DFT results

When BaRu2BP [I4mm] is calculated with LDA, the energy of formation is -0.62 eV/atom.

When Hf2 Mn1 Pt4 V1 [#65] is calculated with PET-OMat-S (machine-learned potential), the lowest optical phonon at the zone centre (negative if imaginary) is 74.68 cm⁻¹.

When RbPBr6 [C2/m] is calculated with PBEsol, the shear modulus (Hill average) is 3.68 GPa, the Young's modulus (Hill average) is 9.70 GPa, the Poisson's ratio (Hill average) is 0.317, the longitudinal speed of sound in a polycrystal is 1.930 km/s and the transverse speed of sound in a polycrystal is 0.999 km/s.

We ran PBEsol on Sr$_{2}$PtAgN [P4/mmm] and found that its volume is 21.9 Å³/atom.

When Hf$_{2}$Pd [I4/mmm] is calculated with r²SCAN (remark: without LO-TO splitting), the top optical phonon is 173 cm-1.

We ran PBEsol on B2 NiMn [Pm-3m] (+4.5% uniaxial strain along [001], other dimensions held) and found that its lowest optical phonon at the zone centre (negative if imaginary) is 234.0 cm⁻¹.

We ran PBEsol on RuAl$_{5}$ [Pmmm] and found that its density of states within about 0.2 eV of the Fermi level is 0.404 states/eV per atom.

We ran optPBE-vdW on Mg2Ir3Sb [P-3m1] (remark: doubtful: the average over energy may be far from the value at the Fermi level itself, and can even change the other way) and found that its density of states within about 0.2 eV of the Fermi level is 0.509 states/eV per atom.

We ran revTPSS on LaCuSn3 [I4mm] and found that its density of states within about 0.2 eV of the Fermi level is 0.460 states/eV per atom.

We ran LDA on HfNi$_{2}$Cu [I$\bar{4}$m2] and found that its volume is 12.4 Å³/atom.

We ran LC-ωPBE on BaCaOTe [P6$_{3}$mc] and found that its calculated band gap is 7.61 eV.

We ran PET-MAD-S 1.6+D3(BJ) (machine-learned potential) on AgAlSiS$_{4}$ [I$\bar{4}$] (remark: without LO-TO splitting) and found that its top optical phonon is 509 cm-1.